Computed values

[DD-RSH-CAM] Al2SbAs (space group P-4m2), Sr on Al's site, an ordered alloy: distance from the Sr atom to its nearest neighbour, As (charge +1) = 2.95 Å, displacement of the Sr atom from the lattice site (charge +1) = 0.69 Å, distance from the Sr atom to its nearest neighbour, As (charge 0) = 2.87 Å, displacement of the Sr atom from the lattice site (charge 0) = 0.88 Å, distance from the Sr atom to its nearest neighbour, As (charge -1) = 2.89 Å, displacement of the Sr atom from the lattice site (charge -1) = 0.66 Å
[DFT-r2SCAN] a-InGaZnO4 cooled at a rate of 3 × 10¹² K/s, O atom (bonded to 1 In, 1 Ga and 1 Zn; 2.50 Å from the defect) at an O vacancy (charge +2; the missing O was bonded to 1 In, 1 Ga and 1 Zn; nearest metals In at 2.1 Å, Ga at 2.4 Å, Zn at 2.7 Å, Ga at 3.6 Å and Ga at 3.7 Å) (remark: not checked against measurements; a learned potential made the glass; includes a lasting rearrangement of the glass; without the cell's charged background, about 0.2 eV higher per unit of positive charge; with the core hole its sign may differ): initial-state O 1s binding-energy shift (relative to its element's mean in the defect-free film) = 0.32 eV, initial-state O 1s binding-energy shift (relative to the same atom without the defect) = 0.41 eV
[RPBE//r2SCAN+rVV10] β-Si3N4(0001) with 6.0 × 10¹⁴ NH2/cm² and 6.0 × 10¹⁴ NH/cm², etch step (*N)2(*NH)SiCl + Cl2(g) → (*N)(*NH)SiCl2 + *NCl (Cl2 breaking the Si-N back bond (to *N)), 1.50 nm² cell (remark: not checked against measurements): adsorption energy before reaction (negative if bound) = -0.12 eV, reaction energy (from the separated reactants to the product) = 3.93 eV, reaction energy (from the separated reactants to the product, at the best site found) = 3.62 eV
[ωB97M-V/C-PCM//B3LYP-D4] aqueous scission of the silicon–nitrogen bond in Si(NH2)3-N(CH3)SiH3 (a molecular model for SiCN) by HF in the presence of H3O⁺, 3 further explicit waters, etchant at 1 mol/L, its parts already together, associative path (remark: this method missed its lab check; no saddle was found, so a constrained structure stands in for it): Gibbs energy of the first transition state relative to the separated reactants (Si-O forms, 25 °C) = -35.1 kJ/mol
[RPBE on r2SCAN geometries] TaSi2 (space group P6_222), Fe at an interstitial site (remark: not checked against measurements): solution energy (against bulk Fe) = 1.50 eV
[r2SCAN + Kubo-Greenwood on PBEsol geometries] CoSi2 (space group Fm-3m), anti-site disordering, long-range order parameter 0.89, where 1 is ordered and 0 random, begun with parallel moments, atoms at rest, averaged over directions (remark: not checked against measurements; this functional tends to overestimate metals' moments): residual resistivity of one spin channel alone (spin parallel to the starting moments) = 130 μΩ cm, residual resistivity of one spin channel alone (spin antiparallel to the starting moments) = 190 μΩ cm
[RPBE//r2SCAN+rVV10] otherwise H-covered Ge(001)-2×1, reaction Si2H5* + H* → SiH2* + SiH4(g) (elimination from an adsorbed fragment; the group's SiH3 leaves with the other site's H, and its Si atom bonds to that site) at neighbouring atoms of two dimers in one row (Ge-Si2H5 and Ge-H), 2.56 nm² cell (remark: not checked against measurements; a lower path may exist): activation barrier = 2.35 eV, reverse barrier (from the adsorbed products) = 1.50 eV
[transition-state theory on RPBE] isolated Pd adatom at the A-type step (square microfacet) of Ni(111) (remark: the same calculation in r2SCAN+rVV10 missed its lab check on barriers): rate per path of descending the step by a hop (25 °C) = 190 s⁻¹, rate per path of descending the step by a hop (100 °C) = 19000 s⁻¹, rate per path of descending the step by a hop (250 °C) = 3.6e+06 s⁻¹, rate per path of descending the step by a hop (400 °C) = 6.5e+07 s⁻¹
[DD-PBE0 on HSE06 geometries] rutile TiO2 (space group P42/mnm), Al on Ti's site next to interstitial H, charge +1, spin 1/2, about C1 symmetry, nucleus: Al with 6 O at 1.87 to 1.96 Å, part of the defect, 1.94 Å from the atom with the most spin (remark: the isotropic part lacks core polarization): isotropic ²⁷Al hyperfine coupling a = -18.8 MHz, axial ²⁷Al hyperfine coupling b (A∥ = a + 2b) = 1.01 MHz
[rev-vdW-DF2] amorphous SiO2 with 4.1 OH/nm², band of the Si-O stretch of OH bonded to Si (the higher in wavenumber of 2 such; 2 modes per cell) at the reacting site after the step O-H* + Hf(NEtMe)4 → O-Hf(NEtMe)3* + HNEtMe, 1.5 nm² cell (remark: one small patch, and a learned potential made the glass; the product may have lower forms): mean length of the stretching bonds = 1.621 Å
[r2SCAN+rVV10] fluorinated α-Al2O3(0001), with 15.3 F per nm², ligand transfer F* + TaCl5 → Cl* + TaFCl4, which hands Cl to a top Al atom (originally bonded to 3 O and 3 F), 1.37 nm² cell (remark: not checked against measurements; a surface atom is also pulled from its site): reaction energy (from the separated reactants to the adsorbed products, before desorption) = 1.78 eV
[DFT-r2SCAN] non-crystalline In-Zn oxide of metal composition In:Zn = 2:1, Zn atom (bonded to 5 O at 1.90 to 2.21 Å), defect-free, quenched sample 6 (remark: such values missed their lab check; a learned potential made the glass): quadrupole coupling C_Q of ⁶⁷Zn = 13.4 MHz, field-gradient asymmetry η = 0.45
[DFT-r2SCAN] Ag (space group Fm-3m), K diffusing by the vacancy mechanism, on Ag's site, paired with a vacancy of Ag (remark: this method missed its lab check on differences between solutes): activation energy of diffusion with equilibrium vacancies = 1.05 eV, activation energy of diffusion at a fixed vacancy concentration = 0.21 eV
[harmonic transition-state theory on RPBE//rev-vdW-DF2] the reaction Rh(EtCp)(cod)* → Rh(cyclo[CH2CH2CHCHCH2CHCHCH])(EtCp)* + H* on Rh(111) precovered with 1.3 (EtCp) per nm², 1.57 nm² cell, cod: 1,5-cyclooctadiene (remark: may be too fast, as any rise to the separated fragments isn't counted; the reactant is unbound in this method, so this means little): log10 of the forward rate constant in s⁻¹ (200 °C) = 0.9, log10 of the forward rate constant in s⁻¹ (300 °C) = 2.9, log10 of the forward rate constant in s⁻¹ (400 °C) = 4.4
[DD-PBE0 on HSE06 geometries] monoclinic ZrO2 (space group P21/c), Ir on Zr's site, charge +1, spin 1, about C1 symmetry, nucleus: O with 1 Ir at 2.05 Å and 3 Zr at 2.22 to 2.52 Å, 2.05 Å from the atom with the most spin (remark: the ground state is unsure): isotropic ¹⁷O hyperfine coupling a = -3.25 MHz, axial ¹⁷O hyperfine coupling b (A∥ = a + 2b) = -5.99 MHz, quadrupole coupling eQVzz/h of ¹⁷O = -4.91 MHz, net spin on the atom (in its Voronoi cell) = 0.068 electrons
[CCSD(T)//ωB97X-D3(BJ)] the gas-phase dissociative ionization e⁻ + MoCl5(OH) → MoCl4(OH) + Cl⁺ + 2 e⁻ (remark: not checked against measurements; some of this molecule's thresholds have a large triples correction): thermochemical threshold energy at 0 K = 14.22 eV
[LAK on r2SCAN geometries] InSb:Se (F-43m, N_Se = 4.5×10²⁰ cm⁻³, 3.12% of Sb sites), periodic array of neutral dopants, at the undoped r2SCAN+rVV10 lattice, no spin-orbit coupling (remark: not checked against measurements): dopant scattering potential for electrons (rms matrix element times cell volume, between states 0.83 Å⁻¹ apart and 0.74 eV from the band edge) = 240 eV Å³
[DFT-r2SCAN] Ta2C (space group P-3m1), Bi migration by the vacancy mechanism, on Ta's site, paired with a vacancy of Ta: magnetic moment of Bi (at the transition state) = 0 μB, relaxation volume (at the transition state) = 8.6 Å³, shortest Bi-C distance (at the transition state) = 2.69 Å, shortest Bi-Ta distance (at the transition state) = 2.75 Å
[r2SCAN+rVV10] parallel-plate capacitor of wurtzite-type AlN(0001) with both W(110) plates grounded, 8 cation planes thick, bcc W strained to fit the film, abrupt single-domain model, polarized from bottom to top, with one N vacancy in the layer of cation plane 5 from the bottom, one per 42 Å², neutral cell, planes counted from the interface that the polarization points away from (remark: not checked against measurements): mean cation Bader charge in cation plane 1 = 2.39 e, mean cation Bader charge in cation plane 2 = 2.40 e, mean cation Bader charge in cation plane 3 = 2.40 e, mean cation Bader charge in cation plane 4 = 2.34 e, mean cation Bader charge in cation plane 5 = 2.11 e, mean cation Bader charge in cation plane 6 = 2.39 e
[DFT-r2SCAN] NbN (space group P-6m2), Na diffusing by the vacancy mechanism, on Nb's site, paired with a vacancy of Nb (remark: not checked against measurements; a structure wasn't relaxed in its final electronic state): solute-vacancy binding energy (positive if they attract) = 0.61 eV
[HISS] wurtzite GaN (space group P63mc), P on N's site next to interstitial Ga, net spin 0 μB at charge +3 and 1 μB at charge +2, in a metastable form at charge +2 (remark: one charge is never the lowest (negative U)): mass-weighted displacement ΔQ between the charge states (+3/+2) = 2.11 amu^½ Å, largest displacement of an atom between the charge states (+3/+2) = 0.20 Å
[RPBE ΔSCF on r2SCAN+rVV10 geometries] NiSi(010) (clean surface, Pnma indexing, b = shortest axis), surface Si atom (bonded to H, 4 Ni and Si; 0.1 Å above the adsorbate-free surface's top heavy atom) beside intact adsorbed AlHMe2, coverage 0.89 per nm² (remark: its lab check passed, but had no case like this; the thin slab distorts; the surface is metastable, as it has a lower form; partly dissociated, with a bond stretched by over 18%; at best metastable, as a reacted form is lower): core-level Si 2p3/2 binding energy (from the Fermi level, calibrated to one measured line) = 99.54 eV, core-level Si 2p3/2 binding-energy shift (relative to the substrate's own line) = -0.13 eV
[rev-vdW-DF2] reaction Al(CH3)3* → Al(CH3)2* + CH3* on the Al/Sc termination of Al3Sc(111) precovered by I at 5.2 per nm², 1.16 nm² cell (remark: this method missed its lab check on clean surfaces' barriers; the layer rearranges into a higher form than its reference, and a lower one may exist): activation barrier from the adsorbed reactant = 0.49 eV, reverse activation barrier from the separately adsorbed products = 0.72 eV, energy of the transition state relative to the gas-phase reactant = -0.08 eV
[HSE06 (relaxed in HSE06)] H_O in a-InGaSnZnO (In:Ga:Sn:Zn = 2:1:1:2) (remark: a learned potential made the glass; not checked against measurements): standard deviation over sites of the lowest single-hop barrier (charge +1, H moves among the metals) = 0.60 eV